YIrGe (010) surface (Pnma), 8.5 Å thick film / r2SCAN / work function 3.70 eV
Sc3ZnAl3Si2 (10-10) surface (P-62m), 17.4 Å thick film / r2SCAN / work function 3.34 eV
MgGa (P-6m2), (11-20) surface, 9.5 Å film / HSE06 / work function 3.34 eV
YAu3Ga2 (C2/m), (110) surface, 8.5 Å film / r²SCAN+SOC / work function 3.98 eV
Ag2PO4 (Fddd), (001) surface, 5.9 Å film / PBEsol / work function 7.49 eV
Au4Cu4In (I4/m), (100) surface, 16.1 Å film / HISS / work function 4.47 eV
CrPd2Au6 (010) surface (C2/m), 4.0 Å thick film / PBEsol (remark: not the ground state) / work function 5.29 eV
Au2Al (001) surface (Pnma), 8.9 Å thick film / r2SCAN (remark: doubtful) / work function 4.70 eV
V2Se3 (010) surface (Cm), 15.5 Å thick film / PBEsol / work function 4.75 eV
RhSn4 (100) surface (P4/nbm), 12.6 Å thick film / HSE12 / work function 4.28 eV
Ti4Nb3 (001) surface (I4/mmm), 11.1 Å thick film / HSEsol / work function 3.77 eV
MgFe6Ge6 (P6/mmm), (10-11) surface, 7.5 Å film / PBEsol / work function 4.70 eV
Ba2Sr2Ca3 (001) surface (P-1), 17.4 Å thick film / PBEsol / work function 2.66 eV
Cu2NiAsS4 (100) surface (I-42m), 5.2 Å thick film / HSE06 / work function 5.35 eV
InAuZrTe3 (010) surface (P2_1/m), 6.1 Å thick film / HSE06 / work function 4.91 eV
Hf4AuGaN2 (11-20) surface (P-6m2), 8.0 Å thick film / r2SCAN / work function 3.40 eV
Ta4Nb4Mo, (110) film, about 14 Å thick (on the ordered crystal's own axes) / HSE06 / work function 4.81 eV
Y2ScIn2 (100) surface (P4/mbm), 7.8 Å thick film / r²SCAN+D3(BJ) / work function 3.41 eV
PuIr2Si2 (P4/nmm), (100) surface, 6.1 Å film / PBEsol (remark: not the ground state) / work function 4.22 eV
Pt2NiAg (11-20) surface (R-3m), 5.5 Å thick film / r2SCAN / work function 4.68 eV
LaYBi (100) surface (P4/nmm), 4.6 Å thick film / r²SCAN+SOC / work function 2.95 eV
NbPtPd4 (100) surface (Cmmm), 7.8 Å thick film / HSE06 / work function 4.74 eV
Ru4RhNi (11-20) surface (P3m1), 6.7 Å thick film / PBEsol / work function 4.58 eV
NiAl12 (Im-3), (001) surface, 11.2 Å film / r²SCAN+rVV10 / work function 4.17 eV
rock-salt ScSe (110) surface (Fm-3m), 3.8 Å thick film / r2SCAN / work function 3.12 eV
Sc5Ru4In (101) surface (P4/mmm), 9.4 Å thick film / r2SCAN / work function 3.60 eV
CaAu2In (10-10) surface (P6_3/mmc), 12.2 Å thick film / HSE06 / work function 3.48 eV
CrAs2 (110) surface (Cmc2_1), 8.8 Å thick film / r2SCAN (remark: doubtful) / work function 4.22 eV
GaO, thin film exposing the (110) face, about 9 Å thick, with indium in place of the outermost gallium / LDA / work function 5.00 eV
Au3Sb2 (10-11) surface (P-3m1), 9.5 Å thick film / PBEsol / work function 4.40 eV
LaZnGa3 (001) surface (P2_1/m), 22.8 Å thick film / HSE06 / work function 4.45 eV
Cu2PSe4 (101) surface (I-42m), 9.7 Å thick film / HISS / work function 6.15 eV